Task: estimate the harmonic transition-state theory on RPBE//rev-vdW-DF2 result for the reaction Al(CH3CH(CH2)CH3)2(Me-amd)* → Al(CH3CH(CH2)CH3)(Me-amd)* + CH3CH(CH2)CH3* on Al/Ir-terminated IrAl(110) (Me-amd: N,N'-dimethylacetamidinate).
Answer: log10 of the forward rate constant in s⁻¹ (200 °C) 10.6, log10 of the forward rate constant in s⁻¹ (300 °C) 11.0, log10 of the forward rate constant in s⁻¹ (400 °C) 11.3, log10 of the backward rate constant in s⁻¹ (300 °C, per site at unit coverages) 2.1 and log10 of the reaction probability per collision from the gas (300 °C) -11.7

Task: estimate the harmonic transition-state theory on optB88-vdW//rev-vdW-DF2 result for cyclo[CH(O)CHCHCHCHCH](ad) → C<sub>6</sub>H<sub>6</sub>(ad) + O(ad) on iridium (211) (remark: the same calculation in rev-vdW-DF2 missed its lab check on barriers).
Answer: log10 of the forward rate constant in s⁻¹ (200 °C) 3.2, log10 of the forward rate constant in s⁻¹ (300 °C) 4.9, log10 of the forward rate constant in s⁻¹ (400 °C) 6.1 and log10 of the backward rate constant in s⁻¹ (300 °C, per site at unit coverages) -5.3